Calculated properties

ordered Sn0.5Ge0.5Se0.5S0.5 (Pm), superlattice with a 4 + 4 repeat | rev-vdW-DF2 | avg. distance from Ge to its 3 NNs 2.553 Å | avg. distance from Sn to its 3 NNs 2.727 Å